{"formula": "clean amorphous InGaZnO4 surface", "case": "surface Ga atom (bonded to 4 O, and to Cl of the adsorbate; 1.8 Å below the adsorbate-free surface's top heavy atom) beside intact adsorbed SiHCl3, coverage 0.86 per nm²", "xc": "r2SCAN ΔSCF on r2SCAN+rVV10 geometries", "remark": "its lab check passed, but had no case like this; one small patch, and a learned potential made the glass; partly dissociated, with a bond stretched by over 18%; at best metastable, as a reacted form is lower", "E_B(Ga 2p3/2) − E_B(substrate Ga 2p3/2) [eV]": 0.11, "Ga 2p3/2 XPS shift due to initial-state effects, measured from the substrate's own peak [eV]": -0.09, "core-hole screening contribution to the Ga 2p3/2 BE shift relative to the substrate signal [eV]": 0.20}